DFT results

CdI2-type HfS₂ by PBE0 → calculated smallest direct gap 3.598 eV